Calculated properties

Crystal & Case & Method & Remark & gas-phase electronic contribution to the activation free energy at 25 °C [kJ mol⁻¹] & Implicit solvation contribution to the free energy barrier at 25 °C [kJ mol⁻¹] & Zero-point vibrational energy (ZPVE) contribution to the Gibbs energy of activation at 25 °C [kJ mol⁻¹] & Thermal enthalpy contribution to ΔG‡ at 25 °C [kJ mol⁻¹] & −TΔ‡S (25 °C) [kJ mol⁻¹] \\
\hline
cleavage of the Ge–Se bond by HF in water for the GeH2(OH)-SeGeH3 cluster model of GeSe & explicit solvation by 3 further H2O, 1 mol dm⁻³ etchant, by an associative mechanism & ωB97M-V/SMD//B3LYP-D4 & this method missed its lab check & 37.6 & -31.9 & 8.4 & -0.4 & 51.7 \\
aqueous cleavage of the Si-O bond of Si(CH=CH2)(CH3)2-OSiH3 (a cluster model of a silylated oxide or low-k film) by HF with H3O⁺ & with 3 extra waters treated explicitly, 1 mol L⁻¹ preassembled etchant, direct pathway involving no adduct & ωB97M-V/SMD//B3LYP-D4 & this method missed its lab check & -39.8 & 57.1 & 6.2 & 0.4 & 55.1 \\
the aqueous cleavage of the Si-N bond of Si(NH2)F2-N(SiH3)2 (a cluster model of silicon nitride) by HO2⁻ (keeping its O-O bond) & 3 further explicit waters, etchant at 1 mol/L, associative path & ωB97M-V/SMD//B3LYP-D4 & this method missed its lab check; probably overstates the barrier, as another protonated group would leave first; ωB97M-V's Si-N barriers are far below those from measured etch rates & 107.3 & -45.4 & -5.7 & 0.3 & -4.0 \\
Ge–H bond-breaking reaction of Ge(GeH3)(SiH3)2–H, a cluster model for SiGe, with OH⁻(aq) & adduct-free direct pathway, 1 M etchant, 3 added explicit waters & ωB97M-V/SMD//B3LYP-D4 & this method missed its lab check; ωB97M-V's barriers for Ge and SiGe are far above those from measured etch rates & 53.0 & 31.9 & -4.5 & 1.1 & 52.6 \\
SiH2(GeH3)-GeH3 + H2O2 reaction in water (Si–Ge bond oxidation, cluster model of SiGe) & extra explicit H2O: 2, etchant: 1 mol/L, reaction type: multistep oxidation & ωB97M-V/SMD//B3LYP-D4 & this method missed its lab check; ωB97M-V's barriers for Ge and SiGe are far above those from measured etch rates & 139.7 & -47.4 & -8.4 & 1.3 & 44.8 \\
cleavage by HF jointly with H3O⁺ in water of the Si-O bond linking Si(OH)3 and OSi(CH3)3 in a cluster model of a silylated oxide or low-k film & 3 more waters included explicitly, 1 mol dm⁻³ etchant with its components already associated, proceeds associatively & ωB97M-V/SMD//B3LYP-D4 & this method missed its lab check & -66.1 & 50.5 & 17.8 & -4.9 & 67.7 \\
aqueous oxidation of the Ge-Si bond of GeH2-Si on an edge of a ten-atom cage cut from silicon and capped with H, as on a (100) face, with Si elsewhere (a cluster model of SiGe) by H2O2 & extra explicit H2O: 3, etchant: 1 mol/L, reaction type: multistep oxidation & ωB97M-V/SMD//B3LYP-D4 & this method missed its lab check; ωB97M-V's barriers for Ge and SiGe are far above those from measured etch rates & 66.6 & 14.4 & -4.0 & 0.3 & 55.2 \\